Compound; Symmetry; Case; Method; Remark; Result
surface-fluorinated wurtzite ZnO(10-10), θ(F) = 11.9 nm⁻²; -; reaction Zn* + F* + Hacnac(g) → Zn(acnac)* + HF(g) (acnac = 4-iminopent-2-en-2-olate) at a top Zn atom (originally bonded to 4 F and 1 O), A = 1.34 nm² per surface cell; HSE06-D3(BJ)//r2SCAN+rVV10; "not checked against measurements; the surface is metastable, as it has a lower form"; reaction energy of the ligand uptake step -0.54 eV
model of the native oxide film on cobalt, wurtzite CoO(0001) with bridging OH at a surface density of 5.7 nm⁻²; -; "reaction MoCl5 → MoCl5* (between the inhibitors) at a full inhibitor layer of aniline (bound by aniline + OH* → C6H6N* + H2O; 3.6 per nm²), 1.40 nm² supercell, gas pressure 10 Pa"; transition-state theory on rev-vdW-DF2//r2SCAN+rVV10; "not checked against measurements; from a constrained structure, not a true saddle; its electronic state is in doubt; the adsorbed precursor is ionized, so this holds only at about one per cell; the top may be a constrained point on the way into the layer; this method nearly closes the oxide's gap; with estimated vibrations"; log10 of the rate constant from the adsorbed state in s⁻¹ at 400 °C 8.0
CdRuY4; F-43m; r2SCAN lattice parameters and atomic positions; r2SCAN + Boltzmann transport with a constant mean free path; not checked against measurements; "three-axis-averaged transverse orbital Δρ/ρ(0) at Bℓ = 100 T nm (ℓ the mean free path) 7.4 %; three-axis-averaged transverse orbital Δρ/ρ(0) at Bℓ = 1000 T nm (ℓ the mean free path) 180 %; three-axis-averaged longitudinal orbital magnetoresistance at Bλ = 100 T·nm 3.2 %; three-axis-averaged longitudinal orbital magnetoresistance at Bλ = 1000 T·nm 29 %"
gallium(III) nitride; -; O–H complex (O_N–H_i), charge state 0, Cs symmetry; HSE06 at r2SCAN's lattice; -; "⟨d(H–Ga)⟩ over 2 Ga neighbors of the defect H 1.712 Å; ⟨d(O–Ga)⟩ over 2 Ga neighbors of the defect O 1.927 Å"
SiH3SiHSiH3(ads) → SiH3SiH(ads) + SiH3(ads) on Si-terminated t-MoSi2(112); -; -; harmonic transition-state theory on RPBE//rev-vdW-DF2; the saddle is mainly another motion than the bond's breaking; "log10 of the forward rate coefficient in s⁻¹ at 200 °C 4.9; log10 of the forward rate coefficient in s⁻¹ at 300 °C 6.2; log10 of the forward rate coefficient in s⁻¹ at 400 °C 7.1; base-10 logarithm of the per-site reverse rate constant in s⁻¹ at 300 °C and unit coverages 2.7"
surface reaction HI_ads + O_ads → OH_ads + I_ads on Mo(321); -; -; r2SCAN+rVV10//rev-vdW-DF2; not checked against measurements; reaction energy with each species adsorbed separately -1.90 eV
low-density amorphous InGaZnO4 (4.75 g/cm³); -; "H that isn't a hydroxyl's at interstitial H (charge 0; with a neutral H atom or a hole on O)"; DFT (r2SCAN); "a learned potential made the glass; such forms are almost never the stable ones; some sites aren't minima in HSE06; most sites ionize in HSE06"; "¹H hyperfine Fermi contact term (7-site average) 788 MHz; lowest ¹H A_iso among 7 sites 509 MHz; highest isotropic hyperfine constant a_iso of ¹H across 7 sites 1160 MHz; spread (1 s.d.) of the isotropic hyperfine constant a_iso of ¹H among 7 sites 237 MHz"
amorphous TiO2 with 4.1 OH per nm²; -; "reaction C2H3O2* + H2O → AcOH + OH* at a full inhibitor layer of acetic acid (bound by AcOH + OH* → C2H3O2* + H2O; 4.1 per nm²), 1.46 nm² cell"; optB88-vdW//r2SCAN+rVV10; "r2SCAN+rVV10 missed its lab check on layers' densities and losses; one patch of a glass that a learned potential made"; "ETS relative to the separated reactants -0.68 eV; reaction energy to the adsorbed products, relative to the separated reactants -0.74 eV; net reaction energy with reactants and products at infinite separation 0.56 eV; desorption energy of the gaseous by-product 1.30 eV"
gas-phase dissociative electron attachment e⁻ + InMe(NEt2) → In(NEt2)⁻ + CH3; -; -; PBE0-D3(BJ)//ωB97X-D3(BJ); not checked against measurements; reaction threshold energy from thermochemistry at 0 K 0.60 eV
gaseous SbH2(OiPr); -; name: dihydrido(isopropoxo)antimony; ωB97M-V without VV10//ωB97X-D3(BJ); -; μ 1.01 D
Sc-doped wurtzite AlN with Sc on 16.7% of cation sites; -; single-domain (0001) epitaxial film, 0% biaxial strain, alloy modeled by one Al40Sc8N48 SQS; DFT-PBEsol; not checked against measurements; "stiffness tensor element c11 330 GPa; stiffness tensor element c12 143 GPa; stiffness tensor element c13 124 GPa; stiffness tensor element c33 260 GPa; stiffness tensor element c44 102 GPa"
CH2OH(a) → CHOH(a) + H(a) on the Ru(0001) facet; -; -; r2SCAN+rVV10//rev-vdW-DF2; not checked against measurements; reaction energy with each species adsorbed separately -0.28 eV
amorphous InGaZnO_x (In/Ga/Zn molar ratio 10/1/1); -; O atom (bonded to 3 In and 1 Ga at 2.00 to 2.30 Å), pristine, quenched model 3; DFT (r2SCAN); "such values missed their lab check; a learned potential made the glass; the sign means little, as η is near 1"; "NQCC C_Q for ¹⁷O 0.89 MHz; asymmetry ηQ of the quadrupole coupling tensor 0.97"
α-aluminum oxide; R-3c; As dopant on an O site (AsO), most favourable atomic arrangement for each defect charge; DFT (r2SCAN); not checked against measurements; "defect relaxation volume in charge state +1 at EF = E_VBM 19.7 Å³; relaxation volume ΔV_rel of the +1 charge state, Fermi energy at the conduction band edge 27.6 Å³; biaxial strain coefficient of the formation energy ((001) plane, tensile strain positive) in charge state +1, Fermi energy at the valence-band maximum -503 meV/%; rate of change of the formation energy with uniaxial-stress tensile strain along [100], q = +1, Fermi energy at the valence band edge, lowest value over orientations -224 meV/%; upper limit over orientations of the formation energy vs. tensile strain slope, uniaxial stress along [100], charge +1, Fermi energy at the valence band edge -95 meV/%"
bare (110) face of tungsten; -; "reaction [CHO2]* + HfCl4 → Cl* + [CHO2]HfCl3* at a full inhibitor layer of HCOOH (bound by HCOOH → CHO2* + ½ H2; 7.4 per nm²), slab cell with a surface area of 1.48 nm²"; r2SCAN+rVV10; not checked against measurements; reaction energy to the adsorbed products, relative to the separated reactants 0.25 eV
the reactant complex of the gas-phase ligand exchange RhF6 + AlH(CH3)2 → RhHF5 + Al(CH3)2F; -; quartet; ωB97X-D3(BJ); -; "distance between the Rh and F atoms whose bond is broken in the reaction 1.99 Å; Mayer bond order of the Rh–F bond broken in the reaction 0.43; distance between the Al and H atoms whose bond is broken in the reaction 1.58 Å; Mayer bond order of the Al–H bond broken in the reaction 0.95; r_Rh–H (bond formed during the reaction) 3.87 Å; Rh–H Mayer BO (bond made in the reaction) 0.00"
Cl_S in free-standing monolayer 1T-HfS2; -; -; r2SCAN+rVV10; "depends on the cell's size; not checked against measurements"; E_form (neutral) relative to the isolated Cl2 molecule and α-S -0.23 eV
reaction cyclo[C(CH2CH3)CH2CH2CHCH]* → EtCpH* + H* on Ni(111); -; EtCpH: 1-ethylcyclopentadiene; harmonic transition-state theory on RPBE//rev-vdW-DF2; -; "log10 of the forward rate coefficient in s⁻¹ at 200 °C 8.7; log10 of the forward rate coefficient in s⁻¹ at 300 °C 9.4; log10 of the forward rate coefficient in s⁻¹ at 400 °C 9.9; base-10 logarithm of the per-site reverse rate constant in s⁻¹ at 300 °C and unit coverages 7.9"
the gas-phase dissociative electron attachment e⁻ + InBr → In⁻ + Br; -; -; B2GP-PLYP-D3(BJ)//ωB97X-D3(BJ); "not checked against measurements; an atom's spin-orbit lowering may be too small"; reaction threshold energy from thermochemistry at 0 K 3.68 eV
zinc-blende Si0.5Ge0.5; F-43m; Ta dopant on a Si site (TaSi), an ordered alloy, charge +1, atom: Si with 4 Ge at 2.42 to 3.11 Å and 1 Ta at 2.48 Å, 2.5 Å from the defect; HSE06 ΔSCF on r2SCAN geometries; "such values missed their lab check; one k-point can split like atoms by about 0.3 eV; the frozen core may make Si's shifts 10 to 20% too large"; Si 2p binding energy shift with respect to the pristine bulk 0.25 eV
AgLuSn; P-62m; r2SCAN lattice parameters and atomic positions; HSE06 + Boltzmann transport with a constant mean free path; not checked against measurements; "three-axis-averaged transverse orbital Δρ/ρ(0) at Bℓ = 100 T nm (ℓ the mean free path) 1.4 %; three-axis-averaged transverse orbital Δρ/ρ(0) at Bℓ = 1000 T nm (ℓ the mean free path) 79 %; three-axis-averaged longitudinal orbital magnetoresistance at Bλ = 100 T·nm 0.38 %; three-axis-averaged longitudinal orbital magnetoresistance at Bλ = 1000 T·nm 12 %"
gas-phase dissociative ionization e⁻ + HiPr-fmd → CH3CHNHCHNCH(CH3)2 + CH3⁺ + 2 e⁻; -; parent molecule: N,N'-diisopropylformamidine; r2SCAN-D4//ωB97X-D3(BJ); -; reaction threshold energy from thermochemistry at 0 K 13.21 eV
cobalt; Fm-3m; unsupported nanowire of diameter 0.48 nm with its axis along [100], made, 6 atoms in one repeat length; RPBE on rescaled PBEsol geometries; -; density of states at the Fermi level 0.869 states/(eV atom)
H3PO4-mediated Ga–As bond scission in the GaAs model cluster Ga(OH)2(H2O)-AsH2 in water; -; 1 further explicit water, etchant at 1 mol/L, a path on which the metal first binds the new group; PBE0-D3(BJ)/SMD//B3LYP-D4; "this method missed its lab check; a structure keeps a stray imaginary mode; includes the metal's uptake of water; the metal may hold too few waters"; Gibbs free energy of the reactant complex relative to the separated reactants at 25 °C -34.8 kJ mol⁻¹
gas-phase reaction SeHF → Se + HF; -; -; ωB97M-V//PBE0-D3(BJ); not checked against measurements; "enthalpy of reaction at 298 K 71.4 kJ mol⁻¹; Gibbs energy change on reaction at 298 K and 1 bar 42 kJ mol⁻¹; Gibbs energy change on reaction at 500 K and 1 bar 22 kJ mol⁻¹; Gibbs energy change on reaction at 700 K and 1 bar 1 kJ mol⁻¹"
initially bare NiAl(110), after adsorbing 4.3 Br per nm²; -; removal of one surface atom as Ni(g), 0.92 nm² cell; RPBE//r2SCAN+rVV10; "not checked against measurements; an upper bound"; energy of removal at the most favourable site found, using surface ligands where any are needed 4.82 eV
hydrogen-terminated silicon (100)-(2×1) with one hydrogen atom at each end of every dimer; -; "band of the rock of CH3 bonded to C (mixed with the C-C stretch of CH2 bonded to C and Si; C-C stretch of CH3 bonded to C; the higher in wavenumber of 2 such; one mode per cell) at the reacting site after the step Si-H* + Si(nPr)(OMe)3 → Si-Si(nPr)(OMe)2* + MeOH, A_cell = 1.2 nm²"; r2SCAN+rVV10; "not checked against measurements; this method's intensities are noisy on Si and Ge, and weak ones by twofold or more; the product may have lower forms"; per-cell infrared absorption intensity for light polarized normal to the surface 1.0 km/mol
an isolated pair of neutral Ca and Pd atoms; -; lowest electronic state found, head-on collision, by centre-of-mass energy; scalar-relativistic CCSD(T); not checked against measurements; "apsis of the collision at 1 eV 1.775 Å; apsis of the collision at 3 eV 1.676 Å; apsis of the collision at 10 eV 1.499 Å; apsis of the collision at 30 eV 1.289 Å; apsis of the collision at 100 eV 1.031 Å; apsis of the collision at 300 eV 0.808 Å"
gaseous Si(CH2SiMe3)F3; -; name: trifluoro(trimethylsilylmethyl)silane; binary-encounter-Bethe (BEB) theory on Hartree-Fock orbitals with an ωB97M-V threshold; not checked against measurements; "Maxwellian-averaged ionization rate coefficient at an electron temperature of 2 eV 2.2e-16 m³/s; Maxwellian-averaged ionization rate coefficient at an electron temperature of 3 eV 2.2e-15 m³/s; Maxwellian-averaged ionization rate coefficient at an electron temperature of 5 eV 1.7e-14 m³/s; Maxwellian-averaged ionization rate coefficient at an electron temperature of 10 eV 1.1e-13 m³/s"
β-Ga2O3:Nb (C2/m) with [Nb] = 3.2×10²¹ cm⁻³ (8.33% of the Ga sites); -; neutral impurity under periodic boundary conditions, site surrounded by 6 O, site-symmetry group m (Cs), cell held at the undoped r2SCAN lattice, without spin-orbit coupling; DFT (r2SCAN); "not checked against measurements; dopant states pin the Fermi level, so the carrier count is an estimate"; "dopant-induced energy shift of the lowest level arising from conduction-band-edge splitting in the majority-spin channel 0.066 eV; spectral weight of the lowest CBM-derived majority-spin level 54 %; doping-induced shift of the second-lowest sublevel of the split conduction band edge (majority spin) 0.358 eV; spectral weight of the second-lowest level into which the conduction band edge splits (majority spin) 38 %"
gas-phase dissociative electron attachment e⁻ + Ti(OMe)2 → Ti(OMe) + OCH3⁻; -; -; ωB97M-V//ωB97X-D3(BJ); "not checked against measurements; a ground state's spin is unsure"; reaction threshold energy from thermochemistry at 0 K 3.41 eV
gaseous Ga(NEtMe)3⁺; -; doublet, cation of: tris(ethylmethylamido)gallium; ωB97X-D3(BJ); -; "Hirshfeld charge q(Ga) 0.59 e; least positive Hirshfeld charge on one ethylmethylamido ligand -0.05 e; most positive Hirshfeld charge on one ethylmethylamido ligand 0.47 e; Hirshfeld spin density on Ga 0.02; lowest Hirshfeld spin population on one ethylmethylamido ligand 0.01; highest Hirshfeld spin population on one ethylmethylamido ligand 0.95"